Computed values

crystal	symmetry	case	functional	theoretical band gap [eV]
CsKCl2	#166	pressure: 2 GPa	r²SCAN	5.95
Pb2ZrSnO6	#123	pressure: 2.5 GPa	HSE06@PBE	3.55
Cd2SSe	#156	-	PBE+D3(BJ)	0.76
Sn2ZnF6	#71	-	HSE06@PBE	4.08